DFT results

the gas-phase dissociative ionization e⁻ + SiCl(NHMe) → Si(NHMe)⁺ + Cl + 2 e⁻ by PBE0-D3(BJ)//ωB97X-D3(BJ) (remark: not checked against measurements) => thermodynamic energy threshold E$_{thr}$ at 0 K 11.22 eV
hydroxylated α-quartz SiO$_2$(0001) (9.7 geminal silanols/nm²), etch step (*O)2SiF2 + FNO(g) → (*O)SiF3 + *ONO (FNO breaking the Si-O back bond), A$_{cell}$ = 1.44 nm² by RPBE//r2SCAN+rVV10 (remark: r2SCAN+rVV10 missed its lab check on barriers; a lower path may exist) => E$_a$ (from the adsorbed state) 1.55 eV, TS energy relative to isolated reactants 1.51 eV, reverse barrier 0.24 eV
amorphous In-Ga oxide (In:Ga = 1:1), O atom (bonded to 1 In and 2 Ga; 3.47 Å from the defect) at interstitial H (charge +1; as a hydroxyl; nearest metals Ga at 2.5 Å, Ga at 2.6 Å, In at 2.7 Å, In at 3.0 Å and In at 3.0 Å) by DFT (r2SCAN) (remark: not checked against measurements; a learned potential made the glass; without the cell's charged background, about 0.2 eV higher per unit of positive charge; with the core hole its sign may differ) => initial-state O 1s binding energy relative to the average for oxygen in the defect-free film 0.51 eV, defect-induced initial-state shift in the O 1s binding energy of the same atom 0.09 eV
RuAl in Pm$\bar{3}$m, no. 221, Vac$_\text{Ru}$ by r2SCAN + defect scattering theory (remark: not checked against measurements) => residual resistivity increase per at.% of defects, dilute limit 6.00 μΩ cm per at.%
WO(CH$_3$)Cl$_3$···Al(CH$_3$)$_2$Cl product complex formed by gas-phase ligand exchange between WOCl$_4$ and Al(CH$_3$)$_3$, singlet spin state by r2SCAN-D4//ωB97X-D3(BJ) (remark: not checked against measurements) => enthalpy minus the summed enthalpies of the isolated reactants, all at 298 K -129.9 kJ/mol
single adatom of Mo on Ru(0001) with one quarter of its top-layer sites taken by Co by transition-state theory on PBEsol (remark: not checked against measurements; the added element's arrangement is assumed) => per-path rate constant for hopping in the lowest-barrier direction at 25 °C 94 s⁻¹, per-path rate constant for hopping in the lowest-barrier direction at 100 °C 12000 s⁻¹, per-path rate constant for hopping in the lowest-barrier direction at 250 °C 3.1e+06 s⁻¹, per-path rate constant for hopping in the lowest-barrier direction at 400 °C 6.6e+07 s⁻¹
pair of neutral K and Ca atoms in vacuum, lowest electronic state found, relative to the separated-atom limit by scalar-relativistic PBE0 (remark: not checked against measurements) => interatomic potential at 1.8 Å 7.784 eV, interatomic potential at 2 Å 4.636 eV, interatomic potential at 2.2 Å 2.974 eV, interatomic potential at 2.4 Å 2.025 eV, interatomic potential at 2.6 Å 1.411 eV, interatomic potential at 2.8 Å 0.985 eV
unsupported (010) nanosheet comprising 6 cationic layers of orthorhombic Pca21-HfO$_2$, top and bottom surfaces each with 1 NH replacing oxygen per 26 Å² cell, polar direction c by r2SCAN+rVV10 (remark: not checked against measurements) => effective coordination number in cation layer 1 from the surface, averaged over both faces 5.1, effective coordination number in cation layer 2 from the surface, averaged over both faces 6.1, effective coordination number in cation layer 3 from the surface, averaged over both faces 6.8
an isolated pair of neutral S and I atoms, lowest electronic state found, relative to the separate atoms by scalar-relativistic Hartree-Fock (remark: not checked against measurements) => interatomic potential at 1.2 Å 74.80 eV, interatomic potential at 1.3 Å 50.48 eV, interatomic potential at 1.4 Å 33.27 eV, interatomic potential at 1.5 Å 21.34 eV, interatomic potential at 1.6 Å 13.23 eV, interatomic potential at 1.8 Å 4.294 eV
m-ZrO$_2$, Cr$_\text{Zr}$ by r2SCAN with HSE06 band edges (remark: less sure for a partly filled d or f shell; the host's gap may be too narrow; this method missed its lab check) => (−1/−2) thermodynamic transition level above the valence band edge 4.67 eV, (−1/−2) thermodynamic transition level below the conduction band edge 0.54 eV
Pt(111) with 0.9×10¹⁴ Br/cm² on its terrace, etch step *PtBr + *Br → PtBr2(g) (the Pt is an adatom, and takes Br from the terrace), 1.07 nm² slab cell by transition-state theory on r2SCAN+rVV10 (remark: not checked against measurements; a higher saddle may lie on the way; its electronic state is in doubt; the products lie above the transition state) => log10 of the rate constant of the barrier-crossing step at 25 °C, with k in s⁻¹ 8.9, log10 of the rate constant of the barrier-crossing step at 250 °C, with k in s⁻¹ 10.5, log10 of the rate constant of the barrier-crossing step at 600 °C, with k in s⁻¹ 11.4
exchange reaction WCl$_6$(g) + Zn(C$_2$H$_5$)$_2$(g) → W(C$_2$H$_5$)Cl$_5$(g) + Zn(C$_2$H$_5$)Cl(g) by PW6B95-D3(BJ)//ωB97X-D3(BJ) (ωB97X-V for some structures) (remark: not checked against measurements) => activation enthalpy ΔH‡ at 298 K for the singlet pathway from isolated reactants 44.8 kJ/mol